Relaxed structures from a DFT study of As on P's site at the P core of the 90° Shockley partial in InP (F-43m)

They can include metastable forms and reference structures, such as a clean host or a free molecule. Learned potentials proposed many of the starting structures, and made any amorphous part.

The defect in the dipole's cell (AsIn288P287), relaxed in r2SCAN:
576
Lattice="20.4103 -20.5032 0.021 22.9027 20.5032 -0.0398 0 0 16.707" pbc="T T T"
P 11.418 -10.663 0.021
P 21.138 -7.261 0.002
P 28.302 -7.268 0.001
In 8.952 -6.363 0.015
In 23.547 -6.399 0
In 30.702 -6.437 0.023
P 30.781 -3.87 0.011
P 37.691 -3.931 -0.001
P 8.852 -3.809 0.014
P 23.694 -3.837 -0.004
In 3.964 -2.976 0.005
In 18.93 -2.985 -0.003
P 19.366 -0.451 -0.009
In 1.107 0.428 0.001
In 8.184 0.406 0.034
P 22.072 2.99 -0.011
In 17.377 3.899 -0.005
In 24.487 3.867 -0.013
P 17.443 6.443 0.004
P 24.6 6.422 -0.006
P 31.881 6.377 0.03
In 19.833 7.282 -0.004
In 27.02 7.269 -0.001
In 34.309 7.257 -0.011
P 12.648 9.788 -0.014
P 19.842 9.833 0.004
P 27.054 9.829 -0.006
In 15.042 10.622 0.032
In 22.237 10.695 -0.009
In 29.473 10.689 0.007
P 22.183 13.252 -0.015
P 29.44 13.251 -0.015
In 17.39 14.024 -0.004
In 24.588 14.106 -0.021
In 19.637 17.493 -0.032
P 3.531 -0.44 0.065
In 31.843 3.801 0.067
P 15.005 13.172 0.089
In 14.546 0.593 0.195
In 33.187 -3.101 0.286
P 33.93 -0.633 0.897
In 12.056 0.595 1.462
P 36.002 -0.631 1.74
P 12.754 -3.717 1.927
In 12.674 -6.294 2.029
P 30.033 -0.511 2.01
In 25.388 0.446 1.991
In 40.847 0.449 2.039
P 11.426 3.038 2.012
In 6.756 3.895 2.03
In 13.787 3.94 2.046
In 9.065 7.278 2.029
In 23.224 17.512 2.049
P 22.84 20.058 2.045
P 17.628 -17.505 2.087
In 20.039 -16.647 2.093
P 19.914 -14.093 2.092
P 27.082 -14.061 2.066
In 15.042 -13.251 2.097
In 22.321 -13.241 2.09
P 15.042 -10.675 2.092
P 22.286 -10.684 2.087
P 29.448 -10.682 2.077
In 31.858 -9.904 2.088
In 10.216 -9.759 2.115
In 17.469 -9.817 2.094
In 24.685 -9.824 2.088
P 31.844 -7.365 2.093
P 17.52 -7.252 2.099
P 24.718 -7.268 2.086
P 10.232 -7.173 2.102
In 19.946 -6.402 2.092
In 27.118 -6.428 2.085
P 27.22 -3.87 2.076
P 5.222 -3.813 2.106
P 20.1 -3.842 2.097
In 29.615 -3.05 2.094
In 36.513 -3.144 2.103
In 22.524 -2.966 2.08
In 7.646 -2.912 2.14
In 15.281 -2.927 2.058
P 15.908 -0.441 2.116
P 22.948 -0.426 2.058
In 4.783 0.431 2.13
In 18.28 0.425 2.107
P 4.392 2.977 2.069
P 18.508 2.982 2.082
P 25.709 2.994 2.063
In 28.162 3.828 2.073
In 35.621 3.752 2.073
In 20.899 3.854 2.083
P 35.52 6.339 2.067
P 21.006 6.411 2.086
P 28.244 6.395 2.081
P 13.841 6.474 2.081
In 30.676 7.243 2.132
In 16.246 7.261 2.093
In 23.406 7.282 2.084
P 16.246 9.806 2.115
P 23.437 9.841 2.082
P 30.707 9.824 2.095
In 18.635 10.661 2.093
In 25.847 10.7 2.081
P 18.585 13.214 2.094
P 25.812 13.261 2.071
In 20.97 14.086 2.076
In 28.228 14.131 2.076
P 20.837 16.642 2.057
In 34.225 -6.546 2.224
As 33.057 2.88 2.246
P 7.236 -0.375 2.252
P 34.165 -4.007 2.413
In 32.341 0.357 2.665
P 12.32 -0.418 3.854
In 28.827 0.427 4.046
In 37.083 0.428 3.989
In 11.646 -2.882 4.087
P 26.443 -0.44 4.132
P 39.562 -0.437 4.055
P 14.924 2.972 4.119
P 7.876 3.105 4.141
In 39.305 3.842 4.135
In 10.267 3.937 4.111
P 10.257 6.479 4.119
P 24.437 16.65 4.141
In 19.637 17.527 4.133
P 21.23 -17.518 4.18
In 23.63 -16.66 4.182
P 16.28 -14.101 4.179
P 23.507 -14.106 4.178
In 25.902 -13.253 4.172
In 18.701 -13.244 4.179
P 11.422 -10.676 4.194
P 18.679 -10.685 4.177
P 25.853 -10.701 4.174
In 28.25 -9.876 4.169
In 13.835 -9.763 4.172
In 21.093 -9.83 4.176
P 21.14 -7.272 4.175
P 28.247 -7.334 4.175
P 13.862 -7.18 4.151
In 30.659 -6.6 4.188
In 16.312 -6.363 4.183
In 23.544 -6.403 4.172
In 9.031 -6.233 4.193
P 30.636 -4.076 4.168
P 37.703 -3.905 4.205
P 16.433 -3.8 4.19
P 23.685 -3.847 4.167
P 9.066 -3.628 4.198
In 3.938 -2.988 4.184
In 18.899 -2.964 4.178
In 26.089 -2.987 4.163
P 3.537 -0.446 4.174
P 19.364 -0.433 4.235
In 1.134 0.434 4.15
In 14.717 0.4 4.193
In 21.793 0.437 4.177
P 29.345 2.949 4.191
P 22.087 2.989 4.165
P 36.87 2.973 4.158
In 17.312 3.83 4.162
In 24.503 3.858 4.155
P 17.409 6.389 4.18
P 24.617 6.421 4.165
In 19.803 7.249 4.173
In 34.31 7.24 4.165
In 12.654 7.286 4.168
In 27.035 7.283 4.167
P 12.641 9.825 4.175
P 19.828 9.806 4.177
P 27.081 9.852 4.164
In 15.051 10.61 4.212
In 22.223 10.678 4.171
In 29.502 10.738 4.174
P 22.174 13.235 4.163
P 29.509 13.318 4.158
In 17.393 14.042 4.189
In 24.576 14.095 4.157
P 31.875 6.364 4.25
P 15.027 13.149 4.265
In 8.36 0.587 4.381
In 31.827 3.787 4.372
In 32.924 -3.142 4.497
P 32.248 -0.656 5.146
In 10.845 0.588 5.651
P 30.167 -0.64 5.956
P 36.118 -0.501 6.135
In 40.819 0.433 6.146
In 29.577 -3.133 6.242
In 25.357 0.461 6.248
P 11.432 3.036 6.175
In 20.889 3.84 6.249
In 13.822 3.855 6.222
P 13.835 6.412 6.238
In 9.067 7.273 6.22
P 25.803 13.244 6.243
In 20.971 14.094 6.248
In 28.217 14.108 6.24
P 20.833 16.654 6.225
In 23.222 17.524 6.227
P 22.848 20.073 6.193
P 17.609 -17.517 6.266
In 20.026 -16.66 6.268
P 19.904 -14.103 6.27
P 27.082 -14.067 6.274
In 22.313 -13.251 6.268
In 15.074 -13.22 6.267
P 15.053 -10.654 6.256
P 22.277 -10.692 6.267
P 29.449 -10.683 6.261
In 31.854 -9.882 6.289
In 10.218 -9.762 6.281
In 17.481 -9.813 6.263
In 24.676 -9.831 6.26
P 17.53 -7.254 6.256
P 24.705 -7.277 6.264
P 31.844 -7.341 6.3
P 10.232 -7.176 6.278
In 27.107 -6.454 6.266
In 19.954 -6.403 6.262
In 12.672 -6.297 6.263
P 27.185 -3.9 6.263
P 5.201 -3.843 6.262
P 20.105 -3.848 6.255
P 12.742 -3.713 6.269
In 22.527 -2.976 6.258
In 36.505 -3.05 6.276
In 7.613 -2.919 6.264
In 15.249 -2.911 6.3
P 6.991 -0.432 6.314
P 22.953 -0.438 6.263
In 4.623 0.425 6.297
In 18.121 0.431 6.308
P 4.383 2.983 6.257
P 18.485 2.977 6.255
P 25.683 3.005 6.257
In 35.637 3.847 6.278
In 6.757 3.886 6.257
In 28.119 3.858 6.25
P 21.001 6.401 6.258
P 28.232 6.418 6.264
P 35.558 6.407 6.254
In 16.23 7.242 6.27
In 23.403 7.268 6.251
In 30.661 7.28 6.311
P 16.242 9.792 6.298
P 23.434 9.828 6.256
P 30.7 9.85 6.273
In 18.634 10.647 6.266
In 25.845 10.685 6.252
P 18.593 13.199 6.266
In 34.237 -6.538 6.37
P 15.661 -0.375 6.417
P 33.218 2.941 6.446
P 34.193 -3.995 6.491
In 33.839 0.463 6.826
P 10.574 -0.435 8.028
In 29.126 0.435 8.196
In 37.358 0.404 8.168
In 25.896 -13.203 8.346
P 25.873 -10.653 8.35
In 28.277 -9.823 8.346
P 13.895 -7.228 8.327
In 16.335 -6.394 8.35
P 16.485 -3.841 8.345
P 23.693 -3.838 8.35
In 26.099 -2.961 8.345
In 11.271 -2.902 8.26
P 19.365 -0.452 8.345
P 39.743 -0.454 8.279
P 26.641 -0.433 8.262
In 21.767 0.442 8.33
P 36.878 2.937 8.344
P 7.934 2.981 8.322
P 22.069 2.99 8.344
P 29.389 2.977 8.312
P 15.002 3.105 8.334
In 10.294 3.892 8.274
In 17.377 3.899 8.348
In 24.484 3.867 8.343
In 39.293 3.854 8.323
P 10.255 6.439 8.301
P 24.599 6.422 8.348
In 12.656 7.245 8.326
In 19.832 7.282 8.349
In 34.306 7.255 8.346
P 12.649 9.788 8.34
P 27.053 9.831 8.348
In 22.237 10.695 8.344
P 22.183 13.252 8.338
P 29.439 13.253 8.339
In 17.391 14.024 8.35
In 24.587 14.107 8.332
P 24.454 16.663 8.314
In 19.638 17.493 8.322
P 21.221 -17.521 8.358
In 23.618 -16.658 8.362
P 16.28 -14.09 8.36
P 23.512 -14.099 8.357
In 18.702 -13.237 8.36
P 11.417 -10.665 8.375
P 18.675 -10.676 8.357
In 13.844 -9.798 8.352
In 21.09 -9.823 8.355
P 21.137 -7.263 8.356
P 28.303 -7.267 8.355
In 8.951 -6.363 8.369
In 23.546 -6.399 8.354
In 30.703 -6.436 8.377
P 30.781 -3.869 8.364
P 37.692 -3.93 8.353
P 8.852 -3.809 8.367
In 3.964 -2.976 8.359
In 18.93 -2.986 8.351
P 3.531 -0.439 8.419
In 1.107 0.427 8.355
In 8.185 0.406 8.387
P 17.443 6.442 8.358
P 31.882 6.364 8.393
In 27.018 7.27 8.354
P 19.842 9.833 8.357
In 15.043 10.621 8.386
In 29.471 10.692 8.363
P 15.007 13.17 8.444
In 14.545 0.593 8.549
In 31.864 3.785 8.474
In 33.183 -3.091 8.643
P 33.931 -0.619 9.257
In 12.055 0.595 9.815
P 36.005 -0.63 10.096
P 12.754 -3.717 10.281
In 25.387 0.447 10.345
P 17.625 -17.506 10.441
In 20.037 -16.647 10.446
P 19.913 -14.093 10.445
P 27.083 -14.061 10.419
In 22.321 -13.241 10.444
P 15.037 -10.685 10.446
P 22.286 -10.684 10.441
P 29.449 -10.682 10.43
In 31.859 -9.903 10.442
In 17.464 -9.823 10.448
In 24.685 -9.822 10.441
P 31.845 -7.364 10.447
P 24.721 -7.266 10.44
In 19.944 -6.404 10.446
In 27.12 -6.424 10.439
In 12.674 -6.295 10.383
P 27.227 -3.864 10.43
In 22.523 -2.967 10.434
In 29.622 -3.041 10.448
In 15.28 -2.927 10.411
P 30.051 -0.5 10.361
P 22.947 -0.427 10.412
In 40.845 0.449 10.392
P 4.394 2.977 10.423
P 11.426 3.038 10.366
P 18.506 2.982 10.436
P 25.707 2.994 10.416
In 35.546 3.723 10.431
In 28.161 3.827 10.426
In 6.758 3.896 10.384
In 13.787 3.94 10.4
In 20.896 3.855 10.437
P 35.508 6.32 10.421
P 21.005 6.412 10.439
P 28.243 6.395 10.435
P 13.841 6.474 10.435
In 9.066 7.279 10.382
In 16.246 7.26 10.447
In 23.404 7.283 10.438
P 23.436 9.842 10.436
P 30.706 9.826 10.449
In 18.636 10.661 10.447
In 25.846 10.702 10.435
P 18.585 13.214 10.448
P 25.811 13.263 10.425
In 20.971 14.086 10.429
In 28.227 14.133 10.43
P 20.837 16.642 10.411
In 23.224 17.512 10.402
P 22.838 20.058 10.399
In 15.031 -13.264 10.45
In 10.215 -9.759 10.468
P 17.518 -7.257 10.452
P 10.232 -7.173 10.455
P 5.221 -3.812 10.459
P 20.099 -3.844 10.45
In 36.514 -3.143 10.456
In 7.646 -2.912 10.494
P 15.907 -0.441 10.47
In 4.783 0.431 10.483
In 18.279 0.425 10.461
In 30.675 7.245 10.484
P 16.247 9.805 10.469
In 34.225 -6.544 10.577
P 7.237 -0.375 10.605
P 33.035 2.883 10.603
P 34.166 -4.005 10.764
In 32.353 0.415 11.006
P 12.32 -0.418 12.207
In 37.083 0.427 12.346
In 11.645 -2.882 12.441
P 39.562 -0.437 12.409
In 28.831 0.429 12.393
P 21.232 -17.518 12.531
In 23.632 -16.66 12.535
P 16.277 -14.103 12.532
P 23.508 -14.106 12.531
In 25.903 -13.252 12.525
In 18.699 -13.246 12.531
P 11.421 -10.677 12.547
P 18.678 -10.686 12.53
P 25.854 -10.699 12.527
In 28.251 -9.874 12.523
In 13.835 -9.765 12.525
In 21.092 -9.831 12.529
P 21.141 -7.272 12.528
P 28.248 -7.332 12.528
P 13.861 -7.181 12.504
In 30.661 -6.597 12.541
In 16.312 -6.363 12.536
In 23.545 -6.403 12.525
In 9.031 -6.232 12.546
P 30.641 -4.072 12.521
P 16.432 -3.801 12.543
P 23.687 -3.846 12.52
In 3.938 -2.988 12.538
In 18.899 -2.964 12.532
In 26.091 -2.986 12.516
P 3.537 -0.446 12.527
P 26.447 -0.439 12.484
In 1.134 0.434 12.503
In 14.716 0.4 12.546
In 21.792 0.437 12.53
P 29.356 2.949 12.536
P 14.923 2.972 12.473
P 22.085 2.989 12.518
P 36.851 2.971 12.499
P 7.876 3.105 12.495
In 17.311 3.83 12.517
In 39.291 3.84 12.481
In 10.267 3.937 12.464
In 24.5 3.859 12.506
P 17.409 6.388 12.534
P 24.616 6.422 12.518
P 10.257 6.48 12.472
In 19.803 7.249 12.527
In 34.31 7.24 12.515
In 12.654 7.285 12.522
In 27.034 7.285 12.519
P 12.642 9.825 12.528
P 19.828 9.806 12.531
P 27.08 9.854 12.517
In 22.222 10.678 12.525
In 29.501 10.741 12.526
P 22.174 13.236 12.517
P 29.509 13.32 12.511
In 17.394 14.042 12.542
In 24.576 14.095 12.511
P 24.437 16.65 12.495
In 19.637 17.526 12.487
P 37.703 -3.904 12.558
P 9.066 -3.628 12.552
P 19.363 -0.434 12.588
P 31.879 6.356 12.595
In 15.051 10.609 12.565
P 15.028 13.149 12.617
In 8.36 0.587 12.734
In 31.849 3.776 12.678
In 32.927 -3.129 12.842
P 32.253 -0.638 13.482
In 10.845 0.588 14.005
P 30.174 -0.634 14.303
P 36.118 -0.501 14.491
In 40.819 0.433 14.499
P 11.432 3.036 14.529
P 22.849 20.073 14.546
P 17.61 -17.517 14.608
In 20.026 -16.659 14.617
P 19.905 -14.102 14.622
P 27.082 -14.067 14.627
In 22.314 -13.25 14.621
In 15.075 -13.219 14.621
P 15.054 -10.653 14.609
P 22.278 -10.691 14.62
P 29.449 -10.683 14.614
In 31.853 -9.882 14.642
In 10.219 -9.761 14.634
In 17.481 -9.812 14.617
In 24.677 -9.83 14.613
P 17.531 -7.253 14.609
P 24.707 -7.276 14.617
P 10.232 -7.176 14.631
In 27.109 -6.452 14.619
In 19.954 -6.403 14.615
In 12.672 -6.296 14.616
P 27.191 -3.897 14.616
P 5.201 -3.843 14.616
P 20.106 -3.848 14.608
P 12.742 -3.713 14.622
In 29.584 -3.129 14.594
In 22.528 -2.976 14.611
In 36.505 -3.05 14.63
In 7.613 -2.919 14.617
P 22.955 -0.438 14.616
In 25.359 0.461 14.6
P 4.383 2.983 14.61
P 18.485 2.977 14.609
P 25.684 3.005 14.605
In 20.889 3.841 14.603
In 35.639 3.848 14.627
In 6.757 3.886 14.61
In 13.822 3.855 14.576
In 28.119 3.858 14.592
P 13.835 6.412 14.592
P 21.001 6.401 14.612
P 28.233 6.418 14.614
P 35.559 6.408 14.605
In 16.23 7.243 14.624
In 9.067 7.273 14.574
In 23.403 7.268 14.605
P 23.434 9.828 14.609
P 30.7 9.85 14.621
In 18.634 10.647 14.62
In 25.845 10.685 14.606
P 18.593 13.199 14.62
P 25.803 13.244 14.597
In 20.971 14.094 14.602
In 28.217 14.108 14.594
P 20.833 16.653 14.579
In 23.222 17.523 14.58
P 31.844 -7.341 14.653
In 34.236 -6.537 14.72
In 15.249 -2.911 14.654
P 6.991 -0.432 14.668
In 4.623 0.425 14.65
In 18.121 0.431 14.661
In 30.661 7.28 14.654
P 16.242 9.792 14.651
P 34.191 -3.994 14.836
P 15.661 -0.375 14.77
P 33.22 2.941 14.768
In 33.838 0.464 15.178
P 10.574 -0.435 16.382
In 29.129 0.435 16.545
In 37.36 0.402 16.523
In 11.271 -2.902 16.613
P 39.746 -0.454 16.633
P 26.643 -0.432 16.614
In 10.294 3.892 16.628
P 21.22 -17.521 16.709
In 23.617 -16.658 16.714
P 16.285 -14.087 16.713
P 23.511 -14.099 16.71
In 18.705 -13.234 16.713
In 25.895 -13.203 16.7
P 18.677 -10.673 16.71
P 25.872 -10.653 16.703
In 13.845 -9.795 16.704
In 21.092 -9.822 16.709
In 28.277 -9.823 16.699
P 13.895 -7.226 16.68
In 16.336 -6.393 16.703
P 16.486 -3.84 16.698
In 26.1 -2.961 16.696
In 21.768 0.442 16.683
P 36.9 2.94 16.683
P 7.933 2.981 16.676
P 29.378 2.978 16.657
P 15.002 3.106 16.688
In 39.309 3.858 16.669
P 10.255 6.439 16.655
In 12.656 7.245 16.679
P 24.454 16.662 16.668
